First-principles data

According to kinetic Monte Carlo on BEEF-vdW (VASP), the ruthenium (0001) surface with adsorbed O from an O2 exposure of 30 × 10⁻⁶ Torr·s at 400 K has an oxygen surface coverage of 0.72 ML.
According to a tunnelling model on HSE06 + SOC, the Ga-on-Ge defect in atomic layer 3 (site 3, next to 2 Ge and 2 Si atoms) of the Si0.5Ge0.5/amorphous Ti0.50(Si,Ge)0.50 junction, sample 10 has a log10 of the specific contact resistance in Ω cm² of -9.03.
According to PET-MAD (a learned potential, unrelaxed), sample 14 of the contact of amorphous Ti0.50Si0.50 on silicon with Si replaced by B at plane 2, site 1 (4 Si neighbours) has an E_seg (bulk → site) of -0.128 eV.
At the PET-MAD (a learned potential, unrelaxed) level, the Sb impurity occupying Si site 1 in atomic plane 1 of an amorphous Ti0.62(Si,Ge)0.38 contact to Si0.5Ge0.5 (sample 3, neighbouring atoms: 3 Ti, 2 Ge and 1 Si) shows an E_seg (bulk → site) of -1.14 eV.
According to a tunnelling model on r²SCAN (VASP, relaxed), sample 4 of the contact of amorphous Zr0.50Si0.50 on silicon with Si replaced by B at plane 3, site 1 (4 Si neighbours) has a log10 of the specific contact resistance in Ω cm² of -9.08.
According to PET-MAD (a learned potential), a Σ9(114) copper grain boundary with sulfur replacing the host atom at the small-volume site in a 2-fold cell has a segregation energy normalised per defect of -0.0978 eV and an excess free volume of 0.409 Å.
According to HSE06 (VASP), chemisorbed oxygen on Ir(111) with +4% lattice strain has a ΔE_ads(O, θ = 1/4 ML) of -1.71 eV, a differential O chemisorption energy (1/4 → 1/2 ML) of -1.07 eV, an adsorption energy of oxygen on increasing the coverage from 1/2 to 1 ML of -0.9 eV and a work function at 1/4 ML relative to the clean surface of 0.017 eV.
According to PET-MAD (a learned potential), the a-SiO2 model C O diffusion step at site 60 (path O-Si⁴⁺-O, Si-O-Si 131°/129°) has an energy after the jump minus energy before of 0.177 eV and an activation energy for migration of 2.26 eV.
At the a tunnelling model on HSE06 + SOC level, P for Si in the film (site 3, with 3 Ti, 1 Ge and 2 Si as neighbours) at a contact of amorphous Ti0.50(Si,Ge)0.50 on Si0.5Ge0.5, sample 17 shows a log10 of the specific contact resistance in Ω cm² of -8.79.
At the kinetic Monte Carlo on the mean of r²SCAN and BEEF-vdW level, the zirconium (0001) surface with adsorbed O from an O2 exposure of 30 × 10⁻⁶ Torr·s at 300 K (remark: a bulk oxide is more stable) shows an oxygen surface coverage of 0.89 ML.
According to PET-MAD (a learned potential, unrelaxed), In for Si in plane 1 (site 1, with 2 Ti and 3 Si as neighbours) at a contact of amorphous Ti0.50Si0.50 on Si, wide sample 1 has an E_seg (bulk → site) of -0.059 eV.
At the r²SCAN (our DFT code, on a learned potential's structure) level, Ru GB (11-21) with interstitial impurities (C at site 1, B at site 2) shows a specific grain boundary resistance of 0.9518 fΩ m².
According to r²SCAN (our DFT code, free layers: 2, k points: 12, layers: 4, spin orbit: False), the O/Mg(1 ML)/Pb/Mg(0001) system subjected to +6% strain has a ΔE_ads(O, θ = 1/4 ML) of -4.55 eV and a differential O chemisorption energy (1/4 → 1/2 ML) of -4.79 eV.
At the PET-MAD (a learned potential, unrelaxed) level, As for Si in plane 3 (site 2, with 2 Ge and 2 Si as neighbours) at a contact of amorphous Ti0.50(Si,Ge)0.50 on Si0.5Ge0.5, sample 12 shows an E_seg (bulk → site) of -0.157 eV.
At the r2SCAN level, a Σ7 (123) boundary in tungsten with hydrogen occupying interstitial position 1 shows a segregation energy normalised per defect of -0.94 eV, an excess free volume of 0.340 Å and a specific grain boundary resistance of 1.091 fΩ m².
According to PET-MAD (a learned potential, unrelaxed), Se for Si in plane 1 (site 6, with 5 Ti and 2 Si as neighbours) at a contact of amorphous Ti0.50Si0.50 on Si, wide sample 3 has an E_seg (bulk → site) of -1.26 eV.
At the r²SCAN (VASP, relaxed) level, S for Si in the film (site 5, with 6 Ti and 2 Si as neighbours) at a contact of amorphous Ti0.50Si0.50 on Si, wide sample 4 shows an E_seg (bulk → site) of -2.47 eV, a change in electron Schottky barrier height of 0.0199 eV and an excess volume introduced by the dopant of 1.59 Å^3.
At the kinetic Monte Carlo on BEEF-vdW (VASP) level, the platinum (111) surface with adsorbed O from an O2 exposure of 1000 × 10⁻⁶ Torr·s at 300 K shows an oxygen surface coverage of 0.10 ML.
At the PET-MAD (a learned potential) level, B migration along the Si⁰-Si³⁺-O path at the Si(110)/SiO2 interface (model E, entry 1, Si-Si bond length 2.34 Å, Si-O-Si angle 115°) in the +1 charge state shows an energy after the jump minus energy before of 0.361 eV and an activation energy for migration of 0.923 eV.
At the PET-MAD (a learned potential, unrelaxed) level, sulfur in place of germanium at site 3, coordinated to 8 Ti and 2 Si, inside the amorphous Ti0.62(Si,Ge)0.38 layer contacting the Si0.5Ge0.5 substrate (sample 4) shows an E_seg (bulk → site) of -2.12 eV.
According to BEEF-vdW (VASP), O_ads on (111)-oriented Rh has a ΔE_ads(O, θ = 1/4 ML) of -1.69 eV, a work function at 1/4 ML relative to the clean surface of 0.75 eV and a ν_⊥(O) at 1/4 ML of 454 1/cm.
At the PET-MAD (a learned potential) level, Mo Σ3(111) with C_i at GB site 3 shows a segregation energy normalised per defect of -0.756 eV, a grain boundary energy of 1.09 J m⁻² and an excess free volume of 0.584 Å.
At the r²SCAN (VASP, relaxed) level, sample 1 of the contact of amorphous Ti0.50Ge0.50 on germanium with Ge replaced by S at plane 2, site 2 (4 Ge neighbours) shows an E_seg (bulk → site) of -0.982 eV, a change in electron Schottky barrier height of -0.408 eV and an excess volume introduced by the dopant of 5.69 Å^3.
According to PET-MAD (a learned potential, grain ang: 16, relaxed ang: 12), the Mo Σ13(320) GB with substitutional S at both the large-volume site and the small-volume site has a segregation energy normalised per defect of -1.79 eV and an excess free volume of 0.912 Å.
According to HSE06, Pb hopping along Ge(for Si⁰)-Si¹⁺-CH2(for O) at a Si(110)/SiO2 interface, model C (entry 45: Si-Si 2.39 Å, Si-O-Si 141°) at +3.2% strain has a formation energy (reference: atom in c-Si) of 2.56 eV and an energy after the jump minus energy before of -0.859 eV.
At the MP2 (PySCF) level, the insertion of P(NH2) into the H3Si–SiH3 bond shows a barrier to insertion of 8.47 kJ mol⁻¹, a ΔE_r of -231.81 kJ mol⁻¹ and a ΔE_ST of the inserting species of -13.29 kJ mol⁻¹.
According to HSE06 + SOC, Sb for Si in plane 2 (site 4, with 1 Ti and 4 Si as neighbours) at a contact of amorphous Ti0.62Si0.38 on Si, sample 2 has an E_seg (bulk → site) of -0.702 eV and a change in electron Schottky barrier height of -0.274 eV.
According to PET-MAD (a learned potential), a Σ5(310) grain boundary in Mo with P in hole 1 and Cl for its roomy atom has a segregation energy normalised per defect of -1.74 eV, a grain boundary energy of -1.90 J m⁻² and an excess free volume of 1.82 Å.